compound & space group & case & theory & remark & result & experiment \\
\hline
PbSiC$_{2}$ & R3m, #160 & (11$\bar{2}$0)-oriented surface, 5.1-Å-thick slab & DFT-PBE & - & surface energy 0.86 J/m² & - \\
In$_{4}$TeSe$_{2}$S & P3m1, #156 & neutral Se-on-In antisite (site 3 of 4), relative to the pure elements, supercell of 32 atoms & WC & doubtful: it includes the strain energy of another functional's geometry & defect formation enthalpy ΔH$_{f}$ 1.22 eV & - \\
HfZrTiN$_{3}$ & I4mm, #107 & neutral vacancy on the Zr sublattice, periodic cell with 30 atoms & DFT-PBE & - & DOS within ~0.4 eV of E$_{F}$ 0.299 states/eV per atom & - \\
Ni2Ag3 & - & (100) film, about 8 Å thick, with Au for the outermost Ag & DFT-PBEsol & - & largest atomic spin magnetic moment 0.405 μB & - \\
ordered Hf$_{0.5}$Ti$_{0.5}$C & R$\bar{3}$m, #166 & (11$\bar{2}$0)-oriented surface, 4.8-Å-thick slab & DFT-PBE & - & DOS within ~0.2 eV of E$_{F}$ 0.483 states/eV per atom & - \\
WC-type TaN & - & (11$\bar{2}$0)-oriented surface, 8.8-Å-thick slab & rev-vdW-DF2 & - & DOS within ~0.2 eV of E$_{F}$ 0.507 states/eV per atom & - \\
α-ZrSi & Pnma & (010) surface, 3.8 Å film & DFT-PBE & - & E$_{vac}$ − E$_{F}$ 3.86 eV & - \\
Mg$_{2}$GeHfO$_{6}$ & R3, #146 & substitutional Bi impurity at the Hf site, site fraction 1/4 & PET-OMat-S+D3(BJ) (machine-learned potential) & - & substitution energy E$_{sub}$ 7.96 eV & - \\
HgZnTe2 & P3m1 & - & PBE0 & - & calculated E$_{gap}$ 1.42 eV & - \\
GeSb$_{2}$Se$_{2}$Te$_{2}$ & R3m, #160 & substitutional Ga impurity at the Ge site, site fraction 1/4 & SevenNet-l3i5 (machine-learned potential) & doubtful: it includes the strain energy of another functional's geometry & substitution energy E$_{sub}$ -0.12 eV & - \\
Mg$_{2}$AsCl & R3m, #160 & (11$\bar{2}$0)-oriented surface, 10.9-Å-thick slab & DFT-HSE06 & - & VBM depth below vacuum 4.92 eV & - \\
TaPO$_{5}$ & C2/c, #15 & - & TPSS & - & calculated E$_{gap}$ 3.78 eV & - \\
Pt2Mo-type VNi$_{2}$ & Immm, #71 & (010)-oriented surface, 5.3-Å-thick slab & DFT (LDA) & - & E$_{vac}$ − E$_{F}$ 4.69 eV & - \\
ThS & Fm-3m & (110) surface, 4.0 Å film & r²SCAN+SOC & - & calculated E$_{gap}$ 0.00 eV & bulk ThS (Fm-3m): band gap 0 eV (a metal, no gap) \\
HfTiSe$_{2}$Te$_{2}$ & Pm, #6 & freestanding sheet, 1 layer thick & r²SCAN+D3(BJ) & - & DOS within ~0.2 eV of E$_{F}$ 0.281 states/eV per atom & - \\
MgGePAs & R3m, #160 & (11$\bar{2}$0)-oriented surface, 4.0-Å-thick slab & PBE+D3 & - & calculated direct band gap 1.336 eV & - \\
Hf2ZrTiN4 & P2/m & Nb substituting for Ti, 1 in 4 & SCAN & - & DOS within ~0.4 eV of E$_{F}$ 0.370 states/eV per atom & - \\
Sr$_{2}$TiSnO$_{6}$ & P4/mbm, #127 & (100)-oriented surface, 5.7-Å-thick slab & SevenNet-l3i5 (machine-learned potential) & - & surface energy 0.82 J/m² & - \\
Li$_{3}$Ag & Fm$\bar{3}$m, #225 & neutral vacancy on the Li sublattice (next to 8 Li), in the silver-rich limit, using a cell of 32 atoms & LAK & doubtful: it includes the strain energy of another functional's geometry & defect formation enthalpy ΔH$_{f}$ 0.18 eV & - \\
CrAs & Pnma & (010) surface, 5.4 Å film & DFT-PBE & - & magnetic moment 1.42 Bohr magnetons per atom & - \\
Hf$_{2}$Zr$_{2}$Te$_{4}$SSe$_{3}$ & - & freestanding sheet & DFT-r2SCAN & - & DOS within ~0.4 eV of E$_{F}$ 0.157 states/eV per atom & - \\
GeSSe & P3m1, #156 & freestanding sheet, 2 monolayers & r²SCAN+D3(BJ) & - & VBM depth below vacuum 6.03 eV & - \\
ordered Sb$_{2}$Se$_{1.5}$Te$_{1.5}$ & - & substitutional P impurity at the Te site (site 3 of 3) in a sheet, site fraction 1/6 & DFT-r2SCAN & - & cell length a 4.096 Å; b-axis length 7.093 Å; geometric thickness (center to center of the outermost atoms) 7.301 Å; average of the 3 shortest interatomic distances from the doping site 2.624 Å; areal strain based on area per atom -3.254 % & - \\
Cu2WS4 & P-42m & sheet, 3 layers & PBE+D3(BJ) & - & cleavage energy E$_{cl}$ 0.40 J/m² & - \\
orthorhombic MgSiN$_{2}$ & - & (010)-oriented surface, 13.0-Å-thick slab & DFT-PBE & - & surface energy 1.91 J/m² & - \\
rock-salt TiN & - & - & DFT-PBEsol & - & incompressibility 303 GPa & bulk modulus 277 GPa \\
Ta$_{3}$Te$_{4}$S$_{2}$ & - & freestanding sheet & DFT-PBEsol & - & E$_{vac}$ − E$_{F}$ 4.48 eV & - \\
ordered Mg$_{0.75}$Zn$_{0.25}$Te & P$\bar{4}$3m, #215 & substitutional Cl impurity at the Te site, site fraction 1/16 & DFT-r2SCAN & doubtful & total magnetic moment per cell 0.247 μB; largest atomic spin magnetic moment 0.041 μB & - \\
TiCoSi & Pnma, #62 & (001)-oriented surface, 6.9-Å-thick slab & DFT-PBE & - & mean nearest-neighbor separation 2.360 Å; distance between the top and bottom atomic planes of the slab 5.597 Å; min. internuclear distance 2.248 Å & - \\
MgScGaO4 & R3m & (11-20) surface, 4.9 Å film & DFT-PBEsol & - & calculated direct band gap 3.102 eV & - \\
ordered TiSi$_{0.5}$Ge$_{1.5}$ & C2, #5 & (100)-oriented surface, 4.3-Å-thick slab & DFT-PBE & - & calculated E$_{gap}$ 0.00 eV & - \\
Mg2PBr & P-6m2 & - & DFT-PBEsol & doubtful & ε$_{s}$ 12.1 & - \\